Calculated properties

Crystal; System; Theory; Remark; EB(Zn 2p3/2) − EB(substrate Zn 2p3/2) [eV]; Initial-state part of BE(Zn 2p3/2) − BE(substrate Zn 2p3/2) [eV]
hydroxylated wurtzite ZnO(0001), with 5.6 bridging OH per nm²; "surface Zn atom (bonded to 4 O; 1.3 Å below the adsorbate-free surface's top heavy atom; one of 3 alike) beside reacted ZnEt2 (split into C2H5Zn (on O) and C2H5 (on Zn)), coverage 0.92 per nm²"; r²SCAN ΔSCF on r²SCAN+rVV10 geometries; "its lab check passed, but had no case like this; the slab has an unscreened polarization field; the slab's own field lowers the top's lines by roughly 0.2 eV against the substrate's; other products may be lower"; 0.61; 0.40